{"formula": "In2ZnF4", "sg": "P21/m, No. 11", "xc": "DFT-HSE06", "calculated Eg^dir [eV]": 1.49, "calculated Eg (with SOC) [eV]": 1.37}
{"formula": "Cd3CaCs4F12", "sg": "Im-3m, No. 229", "xc": "DFT-r2SCAN", "DOS effective mass md* of the conduction band [m_0]": 0.51, "effective density of states for electrons at T = 300 K [per cm³]": 9.1e+18, "CB1–CB2 separation [eV]": 2.15, "effective mass of a hole (m*h) [m_0]": 1.2, "valence band DOS mass [m_0]": 1.1, "effective density of states at the valence band edge at 300 K [per cm³]": 3e+19}
{"formula": "Zn5Ag7", "sg": "C2/m, No. 12", "xc": "DFT-r2SCAN", "Ag 4d contribution to N(EF) in states per eV per Ag atom": 0.036, "Zn 3d contribution to N(EF) in states per eV per Zn atom": 0.005}
{"formula": "SnPt2Gd", "sg": "P63/mmc, No. 194", "xc": "DFT-r2SCAN", "reflectivity (450 nm) [%]": 37, "reflectivity (550 nm) [%]": 39, "reflectivity (633 nm) [%]": 48, "reflectivity (650 nm) [%]": 51}
{"formula": "Mo2K3O6F3", "sg": "P63/mmc, No. 194", "xc": "r2SCAN shifted to the HSE06 gap", "n∞": 1.77, "high-frequency dielectric constant": 3.12, "real part of the complex refractive index at 589 nm": 1.80, "Δn (long-wavelength limit)": 0.227, "birefringence Δn at 589 nm": 0.252, "Abbe number Vd": 32}
{"formula": "MoHfSb4", "sg": "Cm, No. 8", "xc": "DFT-r2SCAN", "ωp [eV]": 0.41, "root-mean-square Fermi velocity [×10⁵ m/s]": 2.11, "ρλ [×10⁻¹⁶ Ω m²]": 686, "ħω_p,min [eV]": 0.32, "maximum plasma frequency [eV]": 0.51, "ρ0λ along the best axis [×10⁻¹⁶ Ω m²]": 483}
{"formula": "Ba3Br2F4", "sg": "I4/mmm, No. 139", "xc": "DFT-r2SCAN", "formation energy per atom [eV/atom]": -3.7}
{"formula": "NiCaBa", "sg": "C2/m, No. 12", "xc": "r2SCAN+rVV10", "size of the Ca NMR quadrupolar coupling CQ [MHz]": 2.50, "frequency of the uppermost Ca NQR line [MHz]": 0.505, "main component Vzz of the EFG tensor at Ni [×10²¹ V/m²]": 1.91, "ηQ(Ni)": 0.01, "size of the Ni NMR quadrupolar coupling CQ [MHz]": 7.47, "frequency of the uppermost Ni NQR line [MHz]": 3.73}